First-principles data

When a single H substituting for one O in amorphous In–Hf oxide of composition In:Hf = 5:1 (q = -1, d(H–In) = 1.97 Å, d(H–Hf) = 1.99 Å, d$_{min}$(H···O) = 2.47 Å) is calculated with r2SCAN (remark: a learned potential made the glass; this method's wavenumbers just missed their lab check), the highest harmonic wavenumber of H is 1512 cm-1 and the Bader charge of H is -0.59 e.

We ran r2SCAN on an O atom (bonded to 2 Ga and 1 Zn at 1.82 to 2.06 Å) in a-GaZnO (Ga:Zn = 2:1) (undefected host, quenched structure no. 8) (remark: such values missed their lab check; a learned potential made the glass; the sign means little, as η is near 1) and found that its quadrupole coupling C_Q of ¹⁷O is -5.32 MHz and its field-gradient asymmetry η is 0.96.